1. CrTeS$_4$ (P2/m, No. 10): r²SCAN+rVV10 root-mean-square displacement of sulfur atoms along a at 298 K 0.093 Å, rms displacement u$_{rms}$ of S along [010] at T = 298 K 0.086 Å, rms thermal displacement of S atoms parallel to c at 298 K 0.101 Å
2. Sr2NI (R-3m): r²SCAN+rVV10 rms thermal displacement of Sr atoms parallel to c at 298 K 0.091 Å, root-mean-square displacement of strontium perpendicular to the c axis at 298 K 0.094 Å, rms thermal displacement of N atoms parallel to c at 298 K 0.105 Å, root-mean-square displacement of nitrogen perpendicular to the c axis at 298 K 0.099 Å, rms thermal displacement of I atoms parallel to c at 298 K 0.102 Å, root-mean-square displacement of iodine perpendicular to the c axis at 298 K 0.104 Å
3. β-NaHSO$_4$: DFT-r2SCAN root-mean-square displacement of sulfur atoms along a at 298 K 0.111 Å, rms displacement u$_{rms}$ of S along [010] at T = 298 K 0.113 Å, rms thermal displacement of S atoms parallel to c at 298 K 0.111 Å, root-mean-square displacement of oxygen atoms along a at 298 K 0.143 Å, rms displacement u$_{rms}$ of O along [010] at T = 298 K 0.140 Å, rms thermal displacement of O atoms parallel to c at 298 K 0.142 Å
4. CaSnB$_2$S$_6$ (R-3, No. 148): DFT-r2SCAN rms thermal displacement of Ca atoms parallel to c at 298 K 0.108 Å, root-mean-square displacement of calcium perpendicular to the c axis at 298 K 0.119 Å, rms thermal displacement of Sn atoms parallel to c at 298 K 0.107 Å, root-mean-square displacement of tin perpendicular to the c axis at 298 K 0.090 Å, rms thermal displacement of B atoms parallel to c at 298 K 0.115 Å, root-mean-square displacement of boron perpendicular to the c axis at 298 K 0.094 Å
5. monoclinic Cu2HgSnTe3S (Cm): r²SCAN+rVV10 root-mean-square displacement of tin atoms along a at 298 K 0.121 Å, rms displacement u$_{rms}$ of Sn along [010] at T = 298 K 0.112 Å, rms thermal displacement of Sn atoms parallel to c at 298 K 0.112 Å, root-mean-square displacement of tellurium atoms along a at 298 K 0.124 Å, rms displacement u$_{rms}$ of Te along [010] at T = 298 K 0.113 Å, rms thermal displacement of Te atoms parallel to c at 298 K 0.121 Å
6. Cu$_2$ZnSnS$_4$ (I-42m, No. 121): DFT-r2SCAN rms thermal displacement of S atoms parallel to c at 298 K 0.092 Å, root-mean-square displacement of sulfur perpendicular to the c axis at 298 K 0.096 Å
7. Ba$_2$HfSe$_2$S$_2$ (I4/mmm, No. 139): r²SCAN+rVV10 rms thermal displacement of S atoms parallel to c at 298 K 0.122 Å, root-mean-square displacement of sulfur perpendicular to the c axis at 298 K 0.100 Å
8. La$_2$Zn$_2$SbAsO$_2$ (P4mm, No. 99): DFT-r2SCAN rms thermal displacement of La atoms parallel to c at 298 K 0.093 Å, root-mean-square displacement of lanthanum perpendicular to the c axis at 298 K 0.078 Å, rms thermal displacement of Zn atoms parallel to c at 298 K 0.122 Å, root-mean-square displacement of zinc perpendicular to the c axis at 298 K 0.111 Å, rms thermal displacement of Sb atoms parallel to c at 298 K 0.092 Å, root-mean-square displacement of antimony perpendicular to the c axis at 298 K 0.103 Å
9. L10 MnPd (P4/mmm, No. 123): DFT-r2SCAN rms thermal displacement of Mn atoms parallel to c at 298 K 0.073 Å, root-mean-square displacement of manganese perpendicular to the c axis at 298 K 0.076 Å, rms thermal displacement of Pd atoms parallel to c at 298 K 0.075 Å, root-mean-square displacement of palladium perpendicular to the c axis at 298 K 0.069 Å
10. La(CN$_2$)F (P2$_1$/m, No. 11): DFT-r2SCAN root-mean-square displacement of lanthanum atoms along a at 298 K 0.082 Å, rms displacement u$_{rms}$ of La along [010] at T = 298 K 0.072 Å, rms thermal displacement of La atoms parallel to c at 298 K 0.075 Å, root-mean-square displacement of carbon atoms along a at 298 K 0.081 Å, rms displacement u$_{rms}$ of C along [010] at T = 298 K 0.096 Å, rms thermal displacement of C atoms parallel to c at 298 K 0.087 Å
11. yellow-phase CsSnI$_3$ (Pnma, No. 62): r²SCAN+rVV10 root-mean-square displacement of cesium atoms along a at 298 K 0.181 Å, rms displacement u$_{rms}$ of Cs along [010] at T = 298 K 0.172 Å, rms thermal displacement of Cs atoms parallel to c at 298 K 0.172 Å, root-mean-square displacement of tin atoms along a at 298 K 0.167 Å, rms displacement u$_{rms}$ of Sn along [010] at T = 298 K 0.153 Å, rms thermal displacement of Sn atoms parallel to c at 298 K 0.160 Å
12. MgZr(BO$_3$)$_2$ (R-3, No. 148): DFT-r2SCAN rms thermal displacement of Mg atoms parallel to c at 298 K 0.076 Å, root-mean-square displacement of magnesium perpendicular to the c axis at 298 K 0.073 Å, rms thermal displacement of Zr atoms parallel to c at 298 K 0.063 Å, root-mean-square displacement of zirconium perpendicular to the c axis at 298 K 0.065 Å, rms thermal displacement of B atoms parallel to c at 298 K 0.075 Å, root-mean-square displacement of boron perpendicular to the c axis at 298 K 0.065 Å
13. Ba$_3$In(BO$_3$)$_3$ (R-3, No. 148): DFT-r2SCAN rms thermal displacement of O atoms parallel to c at 298 K 0.088 Å, root-mean-square displacement of oxygen perpendicular to the c axis at 298 K 0.098 Å
14. Ca$_3$PbH$_2$ (Cmcm, No. 63): DFT-r2SCAN root-mean-square displacement of hydrogen atoms along a at 298 K 0.153 Å, rms displacement u$_{rms}$ of H along [010] at T = 298 K 0.159 Å, rms thermal displacement of H atoms parallel to c at 298 K 0.150 Å
15. rhombohedral GdCr$_3$(BO$_3$)$_4$: r²SCAN+U rms thermal displacement of Gd atoms parallel to c at 298 K 0.075 Å, root-mean-square displacement of gadolinium perpendicular to the c axis at 298 K 0.076 Å, rms thermal displacement of Cr atoms parallel to c at 298 K 0.063 Å, root-mean-square displacement of chromium perpendicular to the c axis at 298 K 0.055 Å, rms thermal displacement of B atoms parallel to c at 298 K 0.076 Å, root-mean-square displacement of boron perpendicular to the c axis at 298 K 0.063 Å
16. Na$_3$Al(HPO$_4$)(PO$_4$)(OH) (C2/m, No. 12): DFT-r2SCAN root-mean-square displacement of hydrogen atoms along a at 298 K 0.142 Å, rms displacement u$_{rms}$ of H along [010] at T = 298 K 0.168 Å, rms thermal displacement of H atoms parallel to c at 298 K 0.151 Å, root-mean-square displacement of phosphorus atoms along a at 298 K 0.075 Å, rms displacement u$_{rms}$ of P along [010] at T = 298 K 0.076 Å, rms thermal displacement of P atoms parallel to c at 298 K 0.078 Å
17. MgZn$_3$S$_4$ (I-42m, No. 121): DFT-r2SCAN rms thermal displacement of Mg atoms parallel to c at 298 K 0.105 Å, root-mean-square displacement of magnesium perpendicular to the c axis at 298 K 0.104 Å, rms thermal displacement of Zn atoms parallel to c at 298 K 0.104 Å, root-mean-square displacement of zinc perpendicular to the c axis at 298 K 0.104 Å, rms thermal displacement of S atoms parallel to c at 298 K 0.093 Å, root-mean-square displacement of sulfur perpendicular to the c axis at 298 K 0.093 Å
18. In$_4$GeSb$_2$Te (I-42m, No. 121): r²SCAN+rVV10 rms thermal displacement of In atoms parallel to c at 298 K 0.129 Å, root-mean-square displacement of indium perpendicular to the c axis at 298 K 0.129 Å, rms thermal displacement of Ge atoms parallel to c at 298 K 0.119 Å, root-mean-square displacement of germanium perpendicular to the c axis at 298 K 0.122 Å, rms thermal displacement of Sb atoms parallel to c at 298 K 0.117 Å, root-mean-square displacement of antimony perpendicular to the c axis at 298 K 0.118 Å
19. ZnPtSbO6 (P-31c): DFT-r2SCAN rms thermal displacement of O atoms parallel to c at 298 K 0.081 Å, root-mean-square displacement of oxygen perpendicular to the c axis at 298 K 0.076 Å
20. DyMoB$_4$ (Pbam, No. 55): DFT-r2SCAN root-mean-square displacement of dysprosium atoms along a at 298 K 0.052 Å, rms displacement u$_{rms}$ of Dy along [010] at T = 298 K 0.052 Å, rms thermal displacement of Dy atoms parallel to c at 298 K 0.050 Å, root-mean-square displacement of molybdenum atoms along a at 298 K 0.043 Å, rms displacement u$_{rms}$ of Mo along [010] at T = 298 K 0.042 Å, rms thermal displacement of Mo atoms parallel to c at 298 K 0.044 Å
21. SrV4O10 (P-1): r²SCAN+U root-mean-square displacement of strontium atoms along a at 298 K 0.098 Å, rms displacement u$_{rms}$ of Sr along [010] at T = 298 K 0.089 Å, rms thermal displacement of Sr atoms parallel to c at 298 K 0.100 Å, root-mean-square displacement of vanadium atoms along a at 298 K 0.062 Å, rms displacement u$_{rms}$ of V along [010] at T = 298 K 0.061 Å, rms thermal displacement of V atoms parallel to c at 298 K 0.081 Å
22. Ca$_2$SnO$_4$ (Imma, No. 74): DFT-r2SCAN root-mean-square displacement of calcium atoms along a at 298 K 0.080 Å, rms displacement u$_{rms}$ of Ca along [010] at T = 298 K 0.084 Å, rms thermal displacement of Ca atoms parallel to c at 298 K 0.080 Å, root-mean-square displacement of tin atoms along a at 298 K 0.061 Å, rms displacement u$_{rms}$ of Sn along [010] at T = 298 K 0.072 Å, rms thermal displacement of Sn atoms parallel to c at 298 K 0.064 Å
23. La$_2$CuTiS$_5$ (Cmc2$_1$, No. 36): DFT-r2SCAN root-mean-square displacement of lanthanum atoms along a at 298 K 0.070 Å, rms displacement u$_{rms}$ of La along [010] at T = 298 K 0.088 Å, rms thermal displacement of La atoms parallel to c at 298 K 0.092 Å, root-mean-square displacement of copper atoms along a at 298 K 0.111 Å, rms displacement u$_{rms}$ of Cu along [010] at T = 298 K 0.107 Å, rms thermal displacement of Cu atoms parallel to c at 298 K 0.100 Å
24. TlHP$_2$O$_7$ (P2$_1$/c, No. 14): DFT-r2SCAN root-mean-square displacement of phosphorus atoms along a at 298 K 0.097 Å, rms displacement u$_{rms}$ of P along [010] at T = 298 K 0.091 Å, rms thermal displacement of P atoms parallel to c at 298 K 0.108 Å, root-mean-square displacement of oxygen atoms along a at 298 K 0.145 Å, rms displacement u$_{rms}$ of O along [010] at T = 298 K 0.134 Å, rms thermal displacement of O atoms parallel to c at 298 K 0.144 Å
25. CaPtSb (Pnma, No. 62): DFT-r2SCAN root-mean-square displacement of calcium atoms along a at 298 K 0.092 Å, rms displacement u$_{rms}$ of Ca along [010] at T = 298 K 0.097 Å, rms thermal displacement of Ca atoms parallel to c at 298 K 0.094 Å, root-mean-square displacement of platinum atoms along a at 298 K 0.098 Å, rms displacement u$_{rms}$ of Pt along [010] at T = 298 K 0.088 Å, rms thermal displacement of Pt atoms parallel to c at 298 K 0.087 Å
26. Li$_4$Y$_3$BiSe$_8$ (R-3m, No. 166): DFT-r2SCAN rms thermal displacement of Se atoms parallel to c at 298 K 0.100 Å, root-mean-square displacement of selenium perpendicular to the c axis at 298 K 0.099 Å
27. gray As: r²SCAN+rVV10 rms thermal displacement of As atoms parallel to c at 298 K 0.127 Å, root-mean-square displacement of arsenic perpendicular to the c axis at 298 K 0.092 Å
28. NiSeO$_4$ (Cmcm, No. 63): r²SCAN+U root-mean-square displacement of nickel atoms along a at 298 K 0.077 Å, rms displacement u$_{rms}$ of Ni along [010] at T = 298 K 0.075 Å, rms thermal displacement of Ni atoms parallel to c at 298 K 0.073 Å, root-mean-square displacement of selenium atoms along a at 298 K 0.060 Å, rms displacement u$_{rms}$ of Se along [010] at T = 298 K 0.066 Å, rms thermal displacement of Se atoms parallel to c at 298 K 0.074 Å
29. ZnNiAl$_4$O$_8$ (R3m, No. 160): r²SCAN+U rms thermal displacement of Zn atoms parallel to c at 298 K 0.067 Å, root-mean-square displacement of zinc perpendicular to the c axis at 298 K 0.065 Å, rms thermal displacement of Ni atoms parallel to c at 298 K 0.064 Å, root-mean-square displacement of nickel perpendicular to the c axis at 298 K 0.071 Å, rms thermal displacement of Al atoms parallel to c at 298 K 0.061 Å, root-mean-square displacement of aluminum perpendicular to the c axis at 298 K 0.060 Å
30. Ba$_2$GaAsO (P2$_1$/m, No. 11): r²SCAN+rVV10 root-mean-square displacement of arsenic atoms along a at 298 K 0.112 Å, rms displacement u$_{rms}$ of As along [010] at T = 298 K 0.098 Å, rms thermal displacement of As atoms parallel to c at 298 K 0.118 Å, root-mean-square displacement of oxygen atoms along a at 298 K 0.120 Å, rms displacement u$_{rms}$ of O along [010] at T = 298 K 0.103 Å, rms thermal displacement of O atoms parallel to c at 298 K 0.140 Å
31. inverse weberite MnGaF$_5$·2H$_2$O: r²SCAN+U root-mean-square displacement of oxygen atoms along a at 298 K 0.127 Å, rms displacement u$_{rms}$ of O along [010] at T = 298 K 0.216 Å, rms thermal displacement of O atoms parallel to c at 298 K 0.120 Å, root-mean-square displacement of hydrogen atoms along a at 298 K 0.162 Å, rms displacement u$_{rms}$ of H along [010] at T = 298 K 0.235 Å, rms thermal displacement of H atoms parallel to c at 298 K 0.177 Å
32. ZnMnF$_4$ (P2$_1$/c, No. 14): r²SCAN+U root-mean-square displacement of zinc atoms along a at 298 K 0.087 Å, rms displacement u$_{rms}$ of Zn along [010] at T = 298 K 0.093 Å, rms thermal displacement of Zn atoms parallel to c at 298 K 0.090 Å, root-mean-square displacement of manganese atoms along a at 298 K 0.097 Å, rms displacement u$_{rms}$ of Mn along [010] at T = 298 K 0.097 Å, rms thermal displacement of Mn atoms parallel to c at 298 K 0.094 Å